{"compound": "Ni3Sr", "space_group": "R-3m, no. 166", "method": "r²SCAN", "average DOS within approximately ±0.2 eV of the Fermi level [states/eV per atom]": 0.893, "avg. Fermi velocity vF [10⁵ m/s]": 3.051, "Hill shear modulus [GPa]": 38.04, "modulus of elasticity (Hill average) [GPa]": 99.21, "elastic tensor component C11 [GPa]": 217.2, "elastic tensor component C12 [GPa]": 70.92}
{"compound": "Tl2BaS2Se2", "space_group": "Cccm, no. 66", "method": "r2SCAN0", "calculated VBM–CBM gap [eV]": 2.97}
{"compound": "Zr3Ta", "space_group": "Pmm2, no. 25", "method": "PET-OMAD-S (machine-learned potential)", "atomic volume [Å3/atom]": 20.9}
{"compound": "In3Al2As5", "space_group": "R3m", "system": "+1.5% uniaxial strain along [0001]", "method": "GW (G0W0 from r2SCAN)", "calculated minimum direct energy gap [eV]": 0.959}
{"compound": "SiSnGe2O8", "space_group": "Imm2, no. 44", "method": "PET-MAD-S 1.6 (machine-learned potential)", "remark": "without LO-TO splitting", "ω_max(Γ) [cm-1]": 880}
{"compound": "ferroelectric NbLiO3", "system": "under biaxial strain of +2% in the (0001) plane", "experiment": "NbLiO3 (R3c): optical gap 3.9 eV (single crystal, 298 K, approximate, absorption edge near 320 nm, undoped, unreduced)", "method": "LC-ωPBE", "calculated VBM–CBM gap [eV]": 10.47}
{"compound": "B3As2N", "space_group": "Cmc21, no. 36", "method": "r²SCAN", "electron band mass [mₑ]": 0.35}
{"compound": "Sn4Sr4AsP3", "space_group": "Cm, no. 8", "method": "r²SCAN", "atomic volume [Å3/atom]": 28.8}
{"compound": "AlSiCN", "space_group": "P3m1", "system": "at 8 GPa", "method": "GGA-PBEsol", "remark": "without LO-TO splitting", "ω_max(Γ) [cm-1]": 828}
{"compound": "CuCdSr4P2As2", "space_group": "Pm, no. 6", "method": "MACE-MPA-0 (machine-learned potential)", "lowest optical phonon frequency at Γ (imaginary shown as negative) [cm-1]": 40.98}
{"compound": "BeZnGe2Bi4", "space_group": "I-4, no. 82", "method": "SevenNet-l3i5 (machine-learned potential)", "bulk modulus K [GPa]": 39}
{"compound": "Sc6Mg2N", "space_group": "Fm-3m, no. 225", "method": "r²SCAN", "density ρ [g/cm^3]": 2.888, "⟨dNN⟩ [Å]": 2.445, "cell length a [Å]": 9.143, "average of the 6 shortest interatomic distances from the N site [Å]": 2.220}